Calculations on P3 Sr1 in C2/m with DFT-r2SCAN yield a volume of 22 Å^3/atom.

With DFT-r2SCAN, we obtain for lutetium aluminum garnet (Lu3Al5O12) a volume of 11 Å^3/atom.